Simulation summary

the aqueous equilibrium [Cr(H2O)6]³⁺ + C2H3N3 ⇌ [Cr(C2H3N3)(H2O)5]³⁺ + H2O, ligand, in any protonation state: 1,2,4-triazole by r2SCAN-D4/SMD//B3LYP-D4 with no outer waters (remark: the same calculation in ωB97M-V/SMD missed its lab check; the method's mean absolute error on like measurements is 8.8 log units) → log10 K_assoc at T = 25 °C 2.9